Simulation summary

Q: What does DFT-r2SCAN give for N migration by the interstitial mechanism in IrAl (Pm-3m) (at the highest saddle for diffusion in three dimensions, N next to 2 Al and 3 Ir) (remark: the real crystal is probably full of vacancies, unlike this ideal one)?
A: The shortest N-Al distance is 1.78 Å, the shortest N-Ir distance is 2.04 Å, the distance of N from the nearest ideal Al site is 1.56 Å and the length of N's hop is 1.44 Å.